{"formula": "adsorbate-free TiN(100) paired with non-crystalline SiO2 bearing 4.1 OH per square nanometre", "case": "initial uptake of tricarbonyl(cycloheptatriene)molybdenum after the inhibitor (dimethylamino)trimethylsilane (100 Pa; a layer with a one-molecule gap in each cell wherever it stays), precursor pressure of 10 Pa", "xc": "transition-state theory on rev-vdW-DF2//r2SCAN+rVV10 (no better than guessing on published processes)", "remark": "this method missed its lab check on sticking probabilities; first steps on ideal surfaces, not a film's selectivity; one patch of a glass that a learned potential made; the limits are for a further step that takes 1 s or no time; the slab has a lower form; this approach missed its lab check on selectivity; uptake on SiO2 is rough; uptake on TiN(100) may be too high", "lower-bound estimate of the decadic logarithm of the uptake-rate ratio of TiN(100) to SiO2 at 150 °C": 14.4, "lower-bound estimate of the decadic logarithm of the uptake-rate ratio of TiN(100) to SiO2 at 250 °C": 11.0, "log10(r_TiN(100)/r_SiO2) upper bound (150 °C)": 19.9, "log10(r_TiN(100)/r_SiO2) upper bound (250 °C)": 19.5}